{"compound": "monoclinic Pb3Se2Te", "space_group": "C2/m", "system": "Immm order", "method": "LDA", "remark": "doubtful: it includes the strain energy of another functional's geometry", "total-energy difference E − E(ordered C2/c) [meV per atom]": 1.778}